Calculated properties

According to r²SCAN, an O vacancy with 2 Al in place of Hf and Zr beside it near the interface of orthorhombic Hf0.5Zr0.5O2(100) on amorphous SiO2 (orthorhombic Hf<sub>0.5</sub>Zr<sub>0.5</sub>O<sub>2</sub> side, distance to interface 1 = 0.3 Å) (remark: one site in one model; a metastable level in HSE06; the same calculation in HSE06 missed its lab check) has a thermodynamic transition level (+2/+1) with respect to the valence band maximum of orthorhombic Hf<sub>0.5</sub>Zr<sub>0.5</sub>O<sub>2</sub> of 1.00 eV, a thermodynamic transition level (+1/0) with respect to the valence band maximum of orthorhombic Hf<sub>0.5</sub>Zr<sub>0.5</sub>O<sub>2</sub> of 0.44 eV and a thermodynamic transition level (-1/-2) with respect to the valence band maximum of orthorhombic Hf<sub>0.5</sub>Zr<sub>0.5</sub>O<sub>2</sub> of 2.59 eV.